Computed values

## solid Pt(cod)(C4F9)2 (C4F9 has SMILES F[C-](F)C(F)(F)C(F)(F)C(F)(F)F), P-1 phase, molecular solid, 4 formula units in each primitive cell
r²SCAN+rVV10//rev-vdW-DF2 results
remark: the same calculation in rev-vdW-DF2 missed its lab check on differences between like compounds
electronic sublimation energy (no vibrational corrections): 154.8 kJ mol⁻¹
approximate solid-to-gas enthalpy change at 298 K (static energy change − 2RT): 149.9 kJ mol⁻¹

## sublimation 1/2 Ti2(hmds)2(C3H9NSi)2(NMe2)2(s) → TiC11H33N3Si3(g) (C3H9NSi has SMILES C[Si](C)(C)[N-2]), C2/c phase, molecular solid, 2 formula units in each primitive cell
PBE0-D4//rev-vdW-DF2 results
remark: the same calculation in rev-vdW-DF2 missed its lab check on differences between like compounds
electronic sublimation energy (no vibrational corrections): 242.0 kJ mol⁻¹
approximate solid-to-gas enthalpy change at 298 K (static energy change − 2RT): 237.0 kJ mol⁻¹

## sublimation Ti2(C7H17N2O)4O2(s) → Ti2(C7H17N2O)4O2(g) (C7H17N2O has SMILES CN(C)CC([O-])CN(C)C), ordered model of a disordered molecular solid, C2/c symmetry, primitive-cell Z = 2
PBE0-D4//rev-vdW-DF2 results
remark: the same calculation in rev-vdW-DF2 missed its lab check on differences between like compounds
electronic sublimation energy (no vibrational corrections): 156.9 kJ mol⁻¹
approximate solid-to-gas enthalpy change at 298 K (static energy change − 2RT): 152.0 kJ mol⁻¹
static sublimation energy (D4 dispersion term only): 177.4 kJ mol⁻¹

## solid Mn(C6H5O)(CO)3 (C6H5O has SMILES [O-]C=C1C=CC=C1), P21/c phase, molecular solid, 4 formula units in each primitive cell
r²SCAN+rVV10//rev-vdW-DF2 results
remark: the same calculation in rev-vdW-DF2 missed its lab check on differences between like compounds
electronic sublimation energy (no vibrational corrections): 110.3 kJ mol⁻¹
subl. enthalpy (298 K): 104.3 kJ mol⁻¹

## solid Co(C12H28NSi2)2 (C12H28NSi2 has SMILES CC(C)(C)C(=C[Si](C)(C)C)[N-][Si](C)(C)C), C2/c phase, molecular solid, 2 formula units in each primitive cell
r²SCAN-D4//rev-vdW-DF2 results
remark: the same calculation in rev-vdW-DF2 missed its lab check on differences between like compounds
electronic sublimation energy (no vibrational corrections): 126.1 kJ mol⁻¹
approximate solid-to-gas enthalpy change at 298 K (static energy change − 2RT): 121.2 kJ mol⁻¹
static sublimation energy (D4 dispersion term only): 97.9 kJ mol⁻¹

## solid Pd(C8H12NO4)2 (C8H12NO4 has SMILES CCC(=N)C(C(=O)OC)=C([O-])OC), molecular crystal, space group P21/c, 4 formula units per primitive cell
r²SCAN-D4//rev-vdW-DF2 results
remark: the same calculation in rev-vdW-DF2 missed its lab check on differences between like compounds
electronic sublimation energy (no vibrational corrections): 194.1 kJ mol⁻¹
approximate solid-to-gas enthalpy change at 298 K (static energy change − 2RT): 189.2 kJ mol⁻¹
static sublimation energy (D4 dispersion term only): 98.5 kJ mol⁻¹

## solid C16H36N2O2Sb2 (SMILES CC(C)(C)[O][Sb]12=[Sb]([O]C(C)(C)C)([N]1C(C)(C)C)[N]2C(C)(C)C), P21/c phase, molecular solid, 2 formula units in each primitive cell
r²SCAN-D4//rev-vdW-DF2 results
remark: the same calculation in rev-vdW-DF2 missed its lab check on differences between like compounds
electronic sublimation energy (no vibrational corrections): 112.3 kJ mol⁻¹
subl. enthalpy (298 K): 109.3 kJ mol⁻¹
static sublimation energy (D4 dispersion term only): 82.5 kJ mol⁻¹

## solid Mo(iPr-amd)(C3H7N)Cl3 (C3H7N has SMILES CC(C)[N-2]), hypothetical molecular crystal built by substitution in the W analogue's structure, P21/c, 8 f.u. in the primitive cell, crystallographic disorder replaced by an ordered arrangement
PBE0-D4//rev-vdW-DF2 results
remark: the same calculation in rev-vdW-DF2 missed its lab check on differences between like compounds
electronic sublimation energy (no vibrational corrections): 118.4 kJ mol⁻¹
approximate solid-to-gas enthalpy change at 298 K (static energy change − 2RT): 113.4 kJ mol⁻¹
static sublimation energy (D4 dispersion term only): 106.7 kJ mol⁻¹

## sublimation of 2 mol of solid BeCl2 to 1 mol of gaseous Be2Cl4, framework phase, space-group symmetry I41/acd, 16 f.u. in the primitive cell
PBE0-D4//rev-vdW-DF2 results
remark: the same calculation in rev-vdW-DF2 missed its lab check on differences between like compounds
electronic sublimation energy (no vibrational corrections): 171.0 kJ mol⁻¹
subl. enthalpy (298 K): 167.1 kJ mol⁻¹

## solid Ba(C17H29)2(thf) (C17H29 has SMILES CC(C)(C)c1cc(C(C)(C)C)[c-](C(C)(C)C)c1), molecular crystal, space group P21/c, 4 formula units per primitive cell
r²SCAN+rVV10//rev-vdW-DF2 results
remark: the same calculation in rev-vdW-DF2 missed its lab check on differences between like compounds
electronic sublimation energy (no vibrational corrections): 182.5 kJ mol⁻¹
approximate solid-to-gas enthalpy change at 298 K (static energy change − 2RT): 177.5 kJ mol⁻¹

## the sublimation Hg2(S2CNEt2)4(s) → Hg2(S2CNEt2)4(g), molecular crystal, space group P21/c, 2 formula units per primitive cell
rev-vdW-DF2 results
remark: this method missed its lab check on differences between like compounds; this functional's sublimation energies depend on the pseudopotentials
electronic sublimation energy (no vibrational corrections): 259.9 kJ mol⁻¹
approximate solid-to-gas enthalpy change at 298 K (static energy change − 2RT): 254.9 kJ mol⁻¹
E_coh (relative to isolated molecules at the in-crystal geometry): 272.6 kJ mol⁻¹
negative of the intramolecular strain energy in the crystal: -12.8 kJ mol⁻¹

## solid Mn(C11H25NPTe)2 (C11H25NPTe has SMILES CC(C)[N-]P(=[Te])(C(C)(C)C)C(C)(C)C), P21/c phase, molecular solid, 4 formula units in each primitive cell
PBE0-D4//rev-vdW-DF2 results
remark: the same calculation in rev-vdW-DF2 missed its lab check on differences between like compounds; the crystal's bond lengths may be wrong, to judge by measurements
electronic sublimation energy (no vibrational corrections): 132.9 kJ mol⁻¹
approximate solid-to-gas enthalpy change at 298 K (static energy change − 2RT): 127.9 kJ mol⁻¹
static sublimation energy (D4 dispersion term only): 153.2 kJ mol⁻¹

## sublimation Zn2(C6H19N4Si)2(hmds)2(s) → Zn2(C6H19N4Si)2(hmds)2(g) (C6H19N4Si has SMILES CN(C)[Si]([NH-])(N(C)C)N(C)C), P21/c phase, molecular solid, 2 formula units in each primitive cell
r²SCAN+rVV10//rev-vdW-DF2 results
remark: the same calculation in rev-vdW-DF2 missed its lab check on differences between like compounds
electronic sublimation energy (no vibrational corrections): 203.0 kJ mol⁻¹
approximate solid-to-gas enthalpy change at 298 K (static energy change − 2RT): 198.1 kJ mol⁻¹

## sublimation K4(OSiMe3)4(s) → K4(OSiMe3)4(g), F-43c phase, molecular solid, 2 formula units in each primitive cell
rev-vdW-DF2 results
remark: this method missed its lab check on differences between like compounds; this functional's sublimation energies depend on the pseudopotentials
electronic sublimation energy (no vibrational corrections): 194.4 kJ mol⁻¹
subl. enthalpy (298 K): 187.3 kJ mol⁻¹
E_coh (relative to isolated molecules at the in-crystal geometry): 217.9 kJ mol⁻¹
negative of the intramolecular strain energy in the crystal: -23.5 kJ mol⁻¹

## solid Os(cod)(C7H7F) (C7H7F has SMILES Cc1ccc(F)cc1), hypothetical molecular crystal built by substitution in the Ru analogue's structure, P21/c, 4 f.u. in the primitive cell, crystallographic disorder replaced by an ordered arrangement
rev-vdW-DF2 results
remark: this method missed its lab check on differences between like compounds; this functional's sublimation energies depend on the pseudopotentials
electronic sublimation energy (no vibrational corrections): 113.0 kJ mol⁻¹
subl. enthalpy (298 K): 107.7 kJ mol⁻¹
E_coh (relative to isolated molecules at the in-crystal geometry): 114.7 kJ mol⁻¹
negative of the intramolecular strain energy in the crystal: -1.6 kJ mol⁻¹

## solid Sn(S2CNEt2)4, C2/c phase, molecular solid, 2 formula units in each primitive cell
r²SCAN+rVV10//rev-vdW-DF2 results
remark: the same calculation in rev-vdW-DF2 missed its lab check on differences between like compounds
electronic sublimation energy (no vibrational corrections): 259.8 kJ mol⁻¹
subl. enthalpy (298 K): 255.7 kJ mol⁻¹